First-principles data

We ran rev-vdW-DF2 on the band of the bend of OH bonded to Hf (mixed with the torsion of OH bonded to Si; one mode per cell) at the reacting site after the step O-HfCl2(OH)* + H2O → O-HfCl(OH)2* + HCl (earlier: HfCl4 binds at O-H and loses Cl as HCl, then H2O replaces the grafted group's Cl with OH, releasing HCl) on SiO$_2$(101) (α-cristobalite, 4.9 single silanols/nm²) (cell area 1.6 nm²) (remark: such values missed their lab check in r2SCAN+rVV10; the product may have lower forms; less sure, as it couples to atoms that were held) and found that its harmonic wavenumber is 633 cm-1.